Computed values

PBEsol on HSE06 geometries run on cubic Y2O3 (Ia-3), Ge on Y's site next to Hf on Y's site, charge -1, spin 1/2, on the Y site with 6 O at a mean 2.28 Å and the Y site with 6 O at a mean 2.28 Å, about C1 symmetry, nucleus: O with 1 Hf at 2.05 Å and 2 Y at 2.26 to 2.27 Å, 3.18 Å from the atom with the most spin finished: ¹⁷O isotropic hyperfine coupling constant = -10.2 MHz, axial component of the ¹⁷O hyperfine tensor, (A∥ − A_iso)/2 = -2.50 MHz, net unpaired spin inside the atomic Voronoi polyhedron = 0.025 electrons
B3LYP-D4/C-PCM run on first transition state in the aqueous oxidation of the Ge-Ge bond of Ge(OGeH3)2(GeH3)-GeH3 (a cluster model of germanium under its native oxide) by peracetic acid, 3 further explicit waters, etchant at 1 mol/L, multistep oxidation; at this point: Ge-O forms and 4 H transfers finished: germanium–germanium separation along the bond to the leaving group = 2.449 angstrom, modulus of the imaginary frequency ω_i = 552 cm^-1, forming Ge–O bond distance = 2.270 angstrom, angle between the forming bond and the leaving-group bond = 88 degrees
ωB97X-D3(BJ) run on product complex of the gas-phase protolysis MnCp2 + HBr → MnCpBr + CpH, sextet finished: net Hirshfeld charge on the first reactant moiety = 0.26 e, N_α − N_β on the first reactant fragment = 4.88
DFT-HSE06 run on rutile SnO₂ (P4₂/mnm, No. 136), Zn(Sn), net charge -1, electron spin 1/2, roughly Cs local symmetry finished: total spin population on the O atoms = 1.02 electrons, total spin population on the Sn atoms = -0.01 electrons, total spin population on the Zn atoms = 0.00 electrons
PBEsol on r²SCAN geometries run on RuSi (ruthenium silicide) (Pm3̄m, No. 221), Cr diffusion via vacancies, Si-site species + V_Si pair, chemical-potential range cut off by elemental precipitation or spontaneous vacancies, stability against other compounds not imposed (remark: the same calculation in r2SCAN missed its lab check; diffusion in real samples may be far faster) finished: diffusion activation energy at the equilibrium vacancy concentration under Ru-rich conditions = 3.92 eV, diffusion activation energy at the equilibrium vacancy concentration under Si-rich conditions = 4.84 eV
r²SCAN+rVV10//rev-vdW-DF2 run on NH₃* + F* -> NH₂* + HF* on Pt (111) (remark: not checked against measurements) finished: ΔE of reaction with adsorbates at infinite separation = 0.14 eV
r²SCAN with half a core hole run on amorphous In-Ga-Zn-O (In:Ga:Zn = 3:2:1), O atom (of a hydroxyl; neighbours Ga at 2.05 Å (which has 6 O), In at 2.26 Å (5 O), In at 2.54 Å (5 O); H at 0.984 Å; 0.98 Å from the defect) at interstitial H (charge +1; as a hydroxyl; nearest metals Ga at 2.4 Å, In at 2.6 Å, Zn at 2.6 Å, Ga at 2.8 Å and In at 3.1 Å) (remark: such values missed their lab check; a learned potential made the glass) finished: O K-edge onset energy relative to that of the same atom in the defect-free cell = 1.78 eV, E_centroid(with defect) − E_centroid(without defect) for the same atom's O K-edge absorption = 1.19 eV
LDA + Kubo-Greenwood on PBEsol geometries run on TiSi₂ (titanium silicide) (Cmcm, No. 63), O atoms randomly occupying interstitial sites, 12.1 per 100 lattice sites, begun on the site that a later DFT search found, atoms at rest, averaged over directions (remark: not checked against measurements) finished: residual resistivity ρ_0 = 204 micro-ohm cm, ratio of residual resistivity ρ_0 to defect content = 17 μΩ cm per % of sites
rev-vdW-DF2//r²SCAN+rVV10 run on F/NH-terminated β-Si₃N₄(0001) (6.0 F/nm², 6.0 NH/nm²), etch step (*N)SiF3 + H2O(g) → *NH + SiF3(OH)(g) (H2O breaking the last Si-N back bond; once the site has reacted with 2 HF), supercell cross-section 1.50 nm² (remark: not checked against measurements) finished: ΔE_ads prior to reaction (< 0 when bound) = -0.44 eV, relative energy of the separated products (separated reactants = 0) = -0.47 eV, energy of reaction from infinitely separated reactants to surface-bound products prior to desorption = -0.71 eV, desorption energy E_des of the volatile product = 0.24 eV
rev-vdW-DF2 run on reaction CH₃CH₂I* → CH₂CH₂I* + H* on Ru(0001) precovered with 0.6 p-cymene per nm², 1.59 nm² cell, cymene: p-cymene (remark: this method missed its lab check on clean surfaces' barriers; any barrier to entering the layer is left out; the saddle is mainly another motion than the bond's breaking; a reactant or product has no intact minimum; further bonds break past the saddle) finished: E_TS − E(gas-phase reactant) = -1.15 eV
HSE06 on r²SCAN geometries run on Ga₂O₃ in the amorphous phase, O atom (bonded to 3 Ga; 2.69 Å from the defect) at an O vacancy holding one H (charge +1; as H on metal; the missing O was bonded to 3 Ga; nearest metals Ga at 1.7 Å, Ga at 1.9 Å, Ga at 2.3 Å, Ga at 3.0 Å and Ga at 3.7 Å) (remark: such values missed their lab check; a learned potential made the glass) finished: oxygen-17 quadrupolar coupling C_Q = 6.03 MHz
RPBE run on isolated Mo atom adsorbed at the B-type ledge of Cu(111) (triangular microfacet geometry) (remark: the same calculation in r2SCAN+rVV10 missed its lab check on barriers; the adatom is metastable, as it's lower once it enters or rearranges the surface) finished: diffusion barrier for hops on the terrace above the step = 0.012 eV
RPBE on r²SCAN geometries run on Ti₂AlN (titanium aluminum nitride) (P6₃/mmc, No. 194), Ag diffusion via vacancies, occupying the Al lattice site, associated with a missing Al atom (remark: the same calculation in r2SCAN missed its lab check; diffusion in real samples may be far faster) finished: activation energy of diffusion with equilibrium vacancies, referenced to bulk Al = 3.68 eV
DFT (LDA) run on zinc blende ZnO with Se on 2.08% of the anion sites, stress-free, Zn48O47Se cell (remark: not checked against measurements) finished: relative energy with respect to the wurtzite phase = 11.5 meV per formula unit
r²SCAN+rVV10 run on Si₃₂P₄O₇₄ supercell representing PSG with Si/P = 8, reaction P=O + H2 → P(H)-OH of one molecule with one P=O bond, at one 1.45 Å bond chosen for a low-energy saddle point, where the P under attack has 4 O neighbours and the O of the double bond has 1 P (remark: this method missed its lab check on reaction energies; the glass is a bond-switching model) finished: Gibbs free energy of reaction at 25 °C with each gas at 1 bar = 1.15 eV, Gibbs free energy of reaction at 400 °C with each gas at 1 bar = 1.66 eV, Gibbs free energy of reaction at 900 °C with each gas at 1 bar = 2.35 eV
ωB97X-D3(BJ) run on gas-phase reaction between MoI₄ and SiH₂ yielding the insertion product Mo(SiH₂I)I₃ (remark: the bond is only partly broken in the product) finished: Hirshfeld (stockholder) charge of molybdenum in the product = 0.26 e, Hirshfeld (stockholder) charge of silicon in the product = 0.17 e